| compound | symmetry | functional | G-modulus [GPa] | modulus of elasticity in tension [GPa] |
|---|---|---|---|---|
| Ba4 O4 Rb1 | I4/m | DFT (r2SCAN) | 23 | 60 |
| tetragonal perovskite TiSnO3 | P4mm | r2SCAN+U | 41 | 104 |
| Ti3Pt4Sb4 | I-42m | r2SCAN+rVV10 | 51 | 136 |
| Cd1 H2 O4 Pt1 | C2/c | r2SCAN+rVV10 | 29 | 79 |
| As2 Mg1 O6 | C2/c | DFT (r2SCAN) | 44 | 109 |
| MgIn30TcSe40S8 | P1 | r2SCAN+rVV10 | 21 | 55 |
| Ag1 As1 Ba1 S3 | P213 | DFT (r2SCAN) | 6 | 15 |
| Cs1 Cu1 Se3 Zr1 | Cmcm | DFT (r2SCAN) | 24 | 59 |
| Th3ReC4 | Pmmm | r2SCAN+rVV10 | 95 | 242 |
| C3 Re4 W1 | P-6m2 | DFT (r2SCAN) | 287 | 700 |
| Al1 Pt2 Sb1 Ti2 | I-42d | DFT (r2SCAN) | 66 | 172 |
| Ca6 Co1 Ga1 Lu4 Ni15 Si3 | P-1 | DFT (r2SCAN) | 50 | 130 |
| Cr2 F12 Mg3 | P21/c | DFT (r2SCAN) | 42 | 106 |
| Al1 C2 Ta3 | P63/mmc | r2SCAN+rVV10 | 173 | 420 |
| Ni1 Te3 | P-3m1 | r2SCAN+rVV10 | 24 | 61 |
| Ti8C3N4 | P4332 | DFT (r2SCAN) | 171 | 417 |